When O-site H (H_O) in an amorphous InGaZnO₄ model cooled at 3 K/ps (EF − E_CBM = 0, vs. ½O₂ and ½H₂) is calculated with HSE06 (remark: a learned potential made the glass; not checked against measurements; some of its traps are shallow in r2SCAN, and may ionise in a larger cell), the σ(E_f) over sites, q = -1 is 0.48 eV.